Compound & Symmetry & System & Method & Remark & Result \\
\hline
SnGeBi4Te8 & - & sheet, +3.6% biaxial strain in its plane & DFT (r2SCAN) & doubtful & orientationally averaged effective hole mass (harmonic average) 0.803 m_0 \\
bismuth titanium oxide (BiTiO3) & R3m & - & DFT-PBEsol & - & density of states N(E) averaged over approximately E_F ± 0.4 eV 0.545 states/eV per atom; maximum zone-centre vibrational frequency of the computational cell 766.1 cm^-1 \\
intermetallic La2CdPb & Amm2 & - & DFT (r2SCAN) & doubtful: it includes the strain energy of another functional's geometry & enthalpy of formation -0.57 eV atom⁻¹ \\
intermetallic NbVNi6 & C2/m & - & MACE-MPA-0 (machine-learned potential) & - & enthalpy of formation -0.26 eV atom⁻¹ \\